formula, symmetry, system, method, remark, density of states within about 0.4 eV of the Fermi level [states/eV per atom]
Mo3Sb7, Im-3m, "As substituting for Sb (4-fold site), 7.14% As", WC, doubtful, 0.723